HSE06 run on wurtzite Al0.67Sc0.33N co-doped with Be on 2.08% of cation sites and O on 2.08% of anion sites, no applied stress, one SQS realization with cell contents Al31Sc16BeN47O (remark: not checked against measurements) finished: lattice constant a = 3.262 Å, lattice constant c = 4.985 Å
HSE06 (partly with r2SCAN force constants) + T-matrix and Boltzmann transport run on rhombohedral ZnInGaO4 (indium gallium zinc oxide) (#160), Cr(Zn) defect, modeled as ordered, net defect charge +2 e, 2S = 2, defects at 1 × 10²⁶ m⁻³, scattering by free carriers omitted (remark: the same calculation in r2SCAN missed its lab check on dopants that give free carriers; the defect's scattering is probably a little low; leaves out scattering by the defect's spin or reorientation; the real, disordered material conducts heat much less well) finished: mean phonon-defect scattering rate from the force-constant change alone (0.5 THz) = 0.028 ns⁻¹, mean phonon-defect scattering rate from the force-constant change alone (1 THz) = 0.48 ns⁻¹, mean phonon-defect scattering rate from the force-constant change alone (1.5 THz) = 3.3 ns⁻¹, mean phonon-defect scattering rate from the force-constant change alone (2 THz) = 23 ns⁻¹, mean phonon-defect scattering rate from the force-constant change alone (3 THz) = 56 ns⁻¹, mean phonon-defect scattering rate from the force-constant change alone (4 THz) = 57 ns⁻¹
ωB97M-V//r2SCAN+rVV10 run on Mo(CO)6 on the 2×1 reconstructed Si(100) surface terminated by one Cl per dimer atom, 0.85 intact molecules per nm² (remark: not checked against measurements) finished: adsorption energy (negative if bound) = -0.36 eV
RPBE//PBE0-D3(BJ) run on gas-phase reaction NiO → Ni + O (remark: not checked against measurements; a ground state's spin is unsure) finished: reaction enthalpy at 298 K = 434.9 kJ/mol